Task: estimate the r2SCAN+rVV10 result for In$_7$Te$_{10}$ (R32, No. 155).
Answer: net moment 0.00 μB per atom

Task: estimate the r2SCAN result for the (010) surface of Ag13Zn2 (P-1) (remark: on (010), O next to Zn, H to Ag).
Answer: barrier to splitting adsorbed H2O in r2SCAN 1.15 eV, barrier to splitting gaseous H2O in r2SCAN 0.68 eV and transition-state energy for splitting H2O in r2SCAN 0.68 eV

Q: What does r2SCAN give for the (010) surface of ZnBeSe$_2$ (Pmc2$_1$, No. 26)?
A: The ionization potential is 5.69 eV.

Task: estimate the r2SCAN result for the neutral point defect $\mathrm{V_{N}}$ in Hf$_{13}$Ta$_2$WC$_9$N$_7$ (P4/mmm, No. 123).
Answer: change of the net moment by a vacancy 0.00 μB

Q: What does r2SCAN, with faces that a learned potential relaxed and DFT didn't give for NaLi11Cu5AgSn6 (P3m1)?
A: The formation energy of a 5 nm particle, from slabs that a learned potential relaxed and DFT didn't is -0.206 eV per atom.

Task: estimate the HSE06 result for LaMgBePN$_4$ (P1, No. 1).
Answer: theoretical band gap 3.72 eV

Task: estimate the r2SCAN+rVV10 result for MnZn$_7$In$_{16}$Sn$_8$Sb$_{31}$I (P1, No. 1).
Answer: shear modulus 21 GPa and Young's modulus 55 GPa

Q: What does the study of adsorption in HSE06 (starting from r2SCAN's structures) give for the (110) surface of Ni2Sn5 (I4/m)?
A: The adsorption energy of H by HSE06 is 0.12 eV.

Q: What does r2SCAN+rVV10 give for the (10-11) surface of Ir3Pt7Ge2 (P3m1)?
A: The surface energy is 1.90 J/m².

Q: What does r2SCAN give for Ni$_8$Cu$_3$ZnGa$_2$Ge$_5$ (Amm2, No. 38) (slab: large)?
A: The adsorption energy of H by r2SCAN is -0.51 eV.

Task: estimate the derived from HSE06, and from the study of self-trapping (r2SCAN, with the carrier's self-interaction removed), with any spin-orbit correction result for double perovskite calcium orthotellurate.
Answer: theoretical band gap, with any spin-orbit shift, less the depth of the self-trapped electron's level 2.93 eV

Task: estimate the r2SCAN+D4 result for BiScO$_2$(OH)$_2$ (Cm, No. 8).
Answer: density 5.46 g/cm³ and energy above competing phases 111 meV/atom

Task: estimate the HSE06 result for La$_2$NiCl$_4$ (P2$_1$/m, No. 11).
Answer: theoretical band gap 0.59 eV

Q: What does r2SCAN give for the (011) surface of Ca$_3$CuAu$_6$Ge$_4$ (Imm2, No. 44)?
A: The surface energy is 0.86 J/m².

Task: estimate the HSE06 result for LaBi$_{14}$TcO$_8$Se$_{16}$ (P4mm, No. 99).
Answer: theoretical band gap 1.03 eV

Q: What does r2SCAN give for wolframite-type magnesium tungstate?
A: The energy of formation is -2.67 eV per atom.
When MgWO4 (P2/c) is measured, the formation enthalpy is -345.2 kcal/mol, or -2.495 eV/atom (298 K).